According to MACE-MPA-0 (machine-learned potential), Nb2AsP (space group R3m) has a C<sub>44</sub> of 121.5 GPa, a Poisson's ratio ν<sub>H</sub> in the Hill approximation of 0.276, a longitudinal acoustic velocity (polycrystalline average) of 6.149 km s⁻¹, an aggregate shear-wave velocity V<sub>S</sub> of 3.423 km s⁻¹ and a Debye temperature from elastic wave velocities of 446.5 K.
At the PET-OMAD-S (machine-learned potential) level, Cd<sub>2</sub>SnTi (space group P4/mmm) shows a C<sub>44</sub> of 41.44 GPa, a Poisson's ratio ν<sub>H</sub> in the Hill approximation of 0.304, a longitudinal acoustic velocity (polycrystalline average) of 4.014 km s⁻¹, an aggregate shear-wave velocity V<sub>S</sub> of 2.129 km s⁻¹ and a Debye temperature from elastic wave velocities of 263.3 K.
At the HSE06 hybrid DFT level, IrMgRuSn (space group F-43m) shows a C<sub>44</sub> of 121.5 GPa, a Poisson's ratio ν<sub>H</sub> in the Hill approximation of 0.257, a longitudinal acoustic velocity (polycrystalline average) of 5.395 km s⁻¹, an aggregate shear-wave velocity V<sub>S</sub> of 3.084 km s⁻¹ and a Debye temperature from elastic wave velocities of 410.2 K.
At the PET-OMAD-S (machine-learned potential) level, GeSi<sub>2</sub>Zr (space group I4/mmm) shows a C<sub>44</sub> of 22.51 GPa, a Poisson's ratio ν<sub>H</sub> in the Hill approximation of 0.352, a longitudinal acoustic velocity (polycrystalline average) of 5.513 km s⁻¹, an aggregate shear-wave velocity V<sub>S</sub> of 2.632 km s⁻¹ and a Debye temperature from elastic wave velocities of 349.1 K.
At the Stillinger-Weber (force field) level, Hg<sub>7</sub>S<sub>5</sub>Se<sub>2</sub> (space group R3m) shows a C<sub>44</sub> of 20.22 GPa, a Poisson's ratio ν<sub>H</sub> in the Hill approximation of 0.341, a longitudinal acoustic velocity (polycrystalline average) of 3.438 km s⁻¹, an aggregate shear-wave velocity V<sub>S</sub> of 1.688 km s⁻¹ and a Debye temperature from elastic wave velocities of 190.7 K.
According to PET-MAD-S 1.6+D3(BJ) (machine-learned potential), Br<sub>3</sub>CsK<sub>2</sub> (space group P-3m1) has a C<sub>44</sub> of 13.20 GPa, a Poisson's ratio ν<sub>H</sub> in the Hill approximation of 0.273, a longitudinal acoustic velocity (polycrystalline average) of 2.794 km s⁻¹, an aggregate shear-wave velocity V<sub>S</sub> of 1.562 km s⁻¹ and a Debye temperature from elastic wave velocities of 152.9 K.
According to DFT (PBEsol), CoGd<sub>3</sub>Sn (space group Pm-3m) has a C<sub>44</sub> of 30.11 GPa, a highest spin magnetic moment among all atomic sites of 6.872 Bohr magnetons, a Poisson's ratio ν<sub>H</sub> in the Hill approximation of 0.272, a longitudinal acoustic velocity (polycrystalline average) of 3.386 km s⁻¹, an aggregate shear-wave velocity V<sub>S</sub> of 1.894 km s⁻¹ and a Debye temperature from elastic wave velocities of 212.4 K.
At the PET-OMat-S (machine-learned potential) level, N<sub>4</sub>TiVZr<sub>2</sub> (space group P3m1) shows a C<sub>44</sub> of 61.80 GPa, a Poisson's ratio ν<sub>H</sub> in the Hill approximation of 0.310, a longitudinal acoustic velocity (polycrystalline average) of 7.621 km s⁻¹, an aggregate shear-wave velocity V<sub>S</sub> of 4.001 km s⁻¹ and a Debye temperature from elastic wave velocities of 605.9 K.
At the SevenNet-l3i5 (machine-learned potential) level, SrIrO6I (space group P312) shows a C<sub>44</sub> of 33.38 GPa, a Poisson's ratio ν<sub>H</sub> in the Hill approximation of 0.334, a longitudinal acoustic velocity (polycrystalline average) of 4.533 km s⁻¹, an aggregate shear-wave velocity V<sub>S</sub> of 2.261 km s⁻¹ and a Debye temperature from elastic wave velocities of 305.0 K.
According to PET-MAD-S 1.6+D3(BJ) (machine-learned potential), AtBe<sub>2</sub>P (space group I-42d) has a C<sub>44</sub> of 46.86 GPa, a Poisson's ratio ν<sub>H</sub> in the Hill approximation of 0.241, a longitudinal acoustic velocity (polycrystalline average) of 4.377 km s⁻¹, an aggregate shear-wave velocity V<sub>S</sub> of 2.558 km s⁻¹ and a Debye temperature from elastic wave velocities of 310.0 K.
According to DFT (PBEsol), GaMgPdZr (space group F-43m) has a C<sub>44</sub> of 63.25 GPa, a direction-averaged Drude plasma frequency of 4.784 eV, a ⟨ρλ⟩ (orientational average) of 13.64 10⁻¹⁶ Ω m², a Poisson's ratio ν<sub>H</sub> in the Hill approximation of 0.355, a longitudinal acoustic velocity (polycrystalline average) of 4.828 km s⁻¹ and an aggregate shear-wave velocity V<sub>S</sub> of 2.291 km s⁻¹.
At the PET-OMAD-S+D3(BJ) (machine-learned potential) level, ordered Mg<sub>0.25</sub>Cd<sub>0.25</sub>Hg<sub>0.5</sub>S (space group P3m1) shows a C<sub>44</sub> of 10.31 GPa, a Poisson's ratio ν<sub>H</sub> in the Hill approximation of 0.406, a longitudinal acoustic velocity (polycrystalline average) of 3.674 km s⁻¹, an aggregate shear-wave velocity V<sub>S</sub> of 1.459 km s⁻¹ and a Debye temperature from elastic wave velocities of 171.3 K.